{"compound": "strontium calcium magnesium phosphide (SrCaMgP2)", "system": "(110) surface slab, slab thickness of about 8 Å, surface indexed in the ordered cell", "method": "HSE06 hybrid DFT", "IP [eV]": 3.36}
{"compound": "YScGa intermetallic", "space_group": "Pnma, No. 62", "system": "(100) facet, slab thickness = 7.6 Å", "method": "r2SCAN meta-GGA", "IP [eV]": 3.87}
{"compound": "(100) LiCdPSe4 surface", "space_group": "I-4, No. 82", "system": "slab thickness = 15.4 Å", "method": "r2SCAN meta-GGA", "IP [eV]": 6.09}
{"compound": "(110) GeO2 surface", "space_group": "C2/m, No. 12", "system": "slab thickness = 11.3 Å", "method": "HISS", "IP [eV]": 9.05}